Computed values

[PBE+D3] Ga3AsSb2 [P3m1], (11-20) slab, slab thickness = 4.2 Å (remark: doubtful: it includes the strain energy of another functional's geometry): surface energy = 0.51 J/m2
[SevenNet-l3i5 (machine-learned potential)] InGaAl2N4 [I-4], (100) surface, 9.2 Å film: surface energy = 2.37 J/m2